Compound & Space group & Functional & Density [g/cm³] & Energy above competing phases [meV/atom] & Cohesive energy [eV/atom] & States at Fermi level [per eV per atom] \\
\hline
Cu2RuO3 & P21/m & r2SCAN meta-GGA & 6.85 & 78 & 4.54 & 0.24 \\